Computed values

Within DFT (PBEsol), the band of the Si-O stretch of O bonded to Hf and Si (mixed with the Hf-O stretch of O bonded to Hf and Si; one mode per cell) at the reacting site after the step O-HfI3* + H2O → O-HfI2(OH)* + HI (earlier: HfI4 binds at O-H and loses I as HI) on (101)-oriented alpha-cristobalite SiO2 with 4.9 Q3 Si-OH surface sites per nm² (1.6 nm² surface cell) (remark: the product may have lower forms) is found to have a mean length of the stretching bonds of 1.632 Å.